Calculated properties

Task: estimate the r2SCAN result for the aluminum–carbon pair, where aluminum replaces silicon and carbon is displaced from the center of a vacant nickel site, in NiSi (nickel monosilicide) [Pnma, #62] (MnP prototype, 96 sites in the supercell, d = 4.11 Å, site distance 4.09 Å, common host neighbours: 1, 4 Si + 1 Ni around C).
Answer: minimum C-Si distance 1.89 angstrom and displacement of C from the ideal lattice site 0.91 angstrom